Computed values

crystal & symmetry & functional & bulk modulus [GPa] \\
\hline
Cd$_{2}$HgZnSe$_{4}$ & R3m, rhombohedral & GGA-PBEsol & 54 \\
InGaAl3P5 & R3m, No. 160 & PET-MAD-S 1.6 (machine-learned potential) & 76 \\
LaY$_{2}$TiO & P4/mmm, tetragonal & GGA-PBEsol & 78 \\
Zr5Cd & P4/mmm & GGA-PBEsol & 96 \\
Ti$_{4}$LiAg & P4/mmm, tetragonal & MACE-MPA-0 (machine-learned potential) & 68 \\
MgLu3O & Pm-3m & MACE-MPA-0 (machine-learned potential) & 81 \\
Ti$_{4}$Mg$_{3}$ & P6/mmm, hexagonal & PET-MAD-S 1.6 (machine-learned potential) & 78 \\
LuY$_{3}$Ag$_{2}$ & P4/mmm, tetragonal & MACE-MPA-0 (machine-learned potential) & 45 \\
CuCdAlS$_{3}$ & Cm, monoclinic & GGA-PBEsol & 78 \\
Ba$_{2}$NbSnO$_{6}$ & P4/mmm, tetragonal & MACE-MPA-0 (machine-learned potential) & 108 \\
TiWGe & I4mm, tetragonal & optB88-vdW & 183 \\
HfZr$_{3}$P$_{2}$ & I4mm, tetragonal & MACE-MPA-0 (machine-learned potential) & 177 \\
Mg$_{3}$Au$_{2}$Cu & Cmmm, orthorhombic & GGA-PBEsol & 86 \\
Cu2GaAl & C2/m & GGA-PBEsol & 116 \\
TaMo$_{3}$S$_{4}$Se$_{4}$ & P3m1, trigonal & r²SCAN+D3(BJ) & 55 \\
In$_{2}$Al$_{3}$P$_{5}$ & R3m, rhombohedral & PET-OMat-S (machine-learned potential) & 72 \\
Pd$_{6}$CuAu$_{2}$Zn$_{3}$ & Cmmm, orthorhombic & r²SCAN & 163 \\
Ca5Se4Te & Immm & HSE & 48 \\
Fr$_{5}$HCl$_{4}$ & I4/m, tetragonal & GGA-PBEsol & 13 \\
AgZnSO4F & C2/c & SevenNet-l3i5 (machine-learned potential) & 62 \\
NbVC & P4/nmm, tetragonal & PET-MAD-S 1.6 (machine-learned potential) & 241 \\
K2RbIrH6 & Fm-3m & PET-OMAD-S+D3(BJ) (machine-learned potential) & 32 \\
Y$_{2}$CrN & R$\bar{3}$m, rhombohedral & HSE12s & 67 \\
K$_{5}$H$_{4}$F & R$\bar{3}$m, rhombohedral & GGA-PBEsol & 17 \\